Simulation summary

GGA-PBEsol predicts that LiGaSiO4 (C2/m) (at 8 GPa) has a mean electron mass of 0.42 m_e.

rVV10 predicts that triclinic PdPtTe$_4$O$_{10}$ (P$\bar{1}$) has a mean electron mass of 1.88 m_e.

GGA-PBE predicts that orthorhombic Mg$_3$ZnO$_4$ (Cmmm) (under uniaxial strain of -2.4% in the [010] direction) has a mean electron mass of 0.30 m_e.

r²SCAN predicts that tetragonal CaLa$_2$Te$_4$ (I$\bar{4}$2d) has a mean electron mass of 0.51 m_e.

r²SCAN predicts that rock-salt PbSe (Fm-3m) (at 2 GPa) has a mean electron mass of 0.14 m_e. In the lab, PbSe (Fm-3m) at ambient pressure shows an electron mass of 0.3 m_e (density-of-states).

GGA-PBEsol gives MgZn7O8 (P3m1) (-3% biaxial strain in the (0001) plane, other dimensions held) a mean electron mass of 0.18 m_e.

PBEsol+D3 predicts that rhombohedral MgCdSn$_2$O$_6$ (R3) (ε$_{biax}$ = -0.75% in the (10$\bar{1}$0) plane) has a mean electron mass of 0.22 m_e.

GLLB-SC gives monoclinic InGaAl2Se6 (indium gallium aluminum selenide) (Cm, No. 8) (+1.2% biaxial strain in the (001) plane) a mean electron mass of 0.31 m_e.

GGA-PBE gives BeZnS2 (P3m1) (remark: doubtful) a mean electron mass of 0.25 m_e.

GGA-PBE predicts that orthorhombic AlB$_2$N$_3$ (Imm2) has a mean electron mass of 0.41 m_e.

rev-vdW-DF2 gives clinopyroxene magnesium metagermanate (C2/c) (6 GPa) a mean electron mass of 0.36 m_e.

SCAN gives HfGe2SiO8 (C2/m) a mean electron mass of 0.36 m_e.

r2SCAN+rVV10 predicts that rhombohedral MnSbS$_3$ (R$\bar{3}$) (ε$_{biax}$ = -0.8% in the (0001) plane) has a mean electron mass of 0.93 m_e.

GGA-PBEsol predicts that Sc2GaAlSe6 (R3) has a mean electron mass of 0.53 m_e.

r2SCAN+D3(BJ) predicts that trigonal La$_2$S$_2$Se (P$\bar{3}$m1) has a mean electron mass of 0.73 m_e.

rev-vdW-DF2 gives orthorhombic GaB$_3$N$_2$As$_2$ (Pmm2) (4 GPa) (remark: doubtful: the gap is so narrow that the bands may be inverted) a mean electron mass of 0.43 m_e.

r²SCAN predicts that YLuScAlO6 (R3) has a mean electron mass of 2.11 m_e.

PBE+D3(BJ) predicts that orthorhombic BaPbSn$_2$O$_6$ (Amm2) (ε$_{biax}$ = -0.5% in the (001) plane) has a mean electron mass of 0.24 m_e.

GGA-PBE predicts that orthorhombic In$_2$AlP$_2$As (Imm2) (uniaxial strain ∥ [010]: -3%, transverse dimensions constant) has a mean electron mass of 0.09 m_e.

AM05 gives tetragonal calcium zirconate (P4mm) a mean electron mass of 0.66 m_e.

GGA-PBE predicts that trigonal Cu$_2$InAlO$_4$ (P$\bar{3}$m1) ((0001) biaxial strain, ε$_∥$ = +1.6%, ε$_⊥$ = 0) has a mean electron mass of 0.54 m_e.

LDA predicts that monoclinic MgZnO$_2$ (C2/m) (uniaxial strain ∥ [100]: -3.6%, transverse dimensions constant) has a mean electron mass of 0.29 m_e.

GLLB-SC predicts that orthorhombic AlB$_3$N$_4$ (Imm2) (1.5 GPa) has a mean electron mass of 0.77 m_e.

r2SCAN+rVV10 predicts that trigonal W$_3$MoSSe$_7$ (P3m1) (ε$_{biax}$ = +1% in the (0001) plane) has a mean electron mass of 0.46 m_e.